We ran r²SCAN+rVV10 on tetragonal Ga2GeTe(101) (space group I-42d) (top layer a half-occupied layer of Ga, then Te) and found that its Δz of surface Ga (positive away from the slab center) is -0.77 Å.